Calculated properties

Calculations on rearranged fluorinated wurtzite ZnO(10-10) with surface F, after 0.7 O/nm² are each replaced by 2 F (lateral cell area of 1.34 nm²) with r2SCAN+rVV10 (remark: from a provisional projection) yield a mean ICOHP before surface modification of the Zn–F and Zn–O backbonds that stay unbroken (surface Zn that binds 1 of the added F atoms) of -1.83 eV.